Simulation summary

r2SCAN+D4 predicts that MoO2Cl2 [Cmc21] has a magnetic moment per atom of 0.0 μ_B/atom.
r²SCAN predicts that rhombohedral AgCd(NO2)3 [R3] has a magnetic moment per atom of 0.0 μ_B/atom.
r²SCAN predicts that hexagonal LiBrO3 [P63] has a highest zone-centre vibrational wavenumber excluding the longitudinal-optical (LO) shift of 834 cm^-1, a position of the strongest Raman peak between 120 and 400 cm⁻¹ of 371 cm^-1, a dS/dΩ of the strongest Raman line within 120–400 cm⁻¹ of 115.9 10⁻⁹ per cm and steradian, a total Raman scattering efficiency in the 120–400 cm⁻¹ range (excluding LO modes) of 314.3 10⁻⁹ per cm and steradian and a fraction of the full spectrum's integrated Raman intensity due to the strongest line from 120 to 400 cm⁻¹ of 14 %.
HSE06 gives tetragonal Li5AgAs2 [I-42d] a V/N of 15 Å^3/atom.
GW (G0W0@HSE06) predicts that 6H hexagonal perovskite Ba3SrTa2O9 (start: HSE06) has a calculated band gap of 6.8 eV.
r2SCAN+rVV10 predicts that Sr2Ni5Si3 [P-3m1] has a magnetic moment per atom of 0.0 μ_B/atom.
r²SCAN predicts that rhombohedral NaMo6S8 [R-3] has a magnetic moment per atom of 0.0 μ_B/atom.
PBE predicts that cubic TiCrRh2 [Fm-3m] has a V/N of 15 Å^3/atom.